1. titanium disilicide (Fddd), diffusion of interstitial O, lattice parameters ordered a < b < c: r2SCAN+rVV10 on rescaled r2SCAN geometries (remark: not checked against measurements; reaching this path from the most stable site may cost more) migration barrier for diffusion within the (010) plane (without zero-point energy) 0.55 eV, migration barrier for diffusion within the (010) plane (with zero-point energy from r2SCAN) 0.53 eV